- a-InGaZnO4 (cooling rate 3 K/ps), O atom (bonded to 2 In and 1 Ga at 1.83 to 2.12 Å), defect-free, quenched sample 5: r2SCAN with semicore states (remark: such values missed their lab check; a learned potential made the glass) NQCC C_Q for ¹⁷O 3.90 MHz